DFT results

1. Ni20Ca3As6 in Fm-3m: r2SCAN meta-GGA magnetic moment 0.00 μB per atom
2. CoWB in C2/m: r2SCAN meta-GGA magnetic moment 0.00 μB per atom